First-principles data

1. rutile PdO2, non-spin-polarized: r²SCAN average volume per atom 10.7 Å³/atom
2. Ni9Sn [P4/m], (100) surface: r²SCAN surface energy σ 1.95 J/m2
3. SiTeSe [P21/c]: r2SCAN+rVV10 ΔE_f -0.29 eV atom⁻¹
4. CoGaGe2 [R-3m]: r²SCAN (remark: the magnetic order is undecided) max. atomic moment 0.55 Bohr magnetons, volume magnetization μ_0M 0.00 T, magnitude of the spin polarization at the Fermi level 0.00 %, energy advantage of parallel spin alignment over the best alternative arrangement -3 meV per magnetic atom
5. Mn3IrAl(120) surface [P2_12_12_1]: r²SCAN E_vac − E_F 4.07 eV
6. B2As [Fddd]: r2SCAN+rVV10 ρ 4.19 g/cm³, decomposition energy (negative if stable) 17 meV/atom, cohesive energy per atom 5.37 eV atom⁻¹
7. Ba2Mn3CuSb3Te [P4/nmm]: HSE06 calculated energy gap 0.82 eV
8. CuAuCrO5 [Cmc2_1]: r2SCAN+U ΔE_f -0.93 eV atom⁻¹
9. Mn2FeCuN [P4/mmm]: r²SCAN calculated energy gap 0.00 eV
10. TiNb2O4 [P-1]: r2SCAN+U ΔE_f -2.70 eV atom⁻¹
11. BeAlVSiO6 [Pna21]: r2SCAN+U average volume per atom 8.5 Å³/atom
12. RbHg2Cd2As3 [Pmmm]: r2SCAN+rVV10 ρ 7.36 g/cm³, decomposition energy (negative if stable) 89 meV/atom, cohesive energy per atom 1.95 eV atom⁻¹, electronic density of states at the Fermi level N(E_F) 0.06 per eV per atom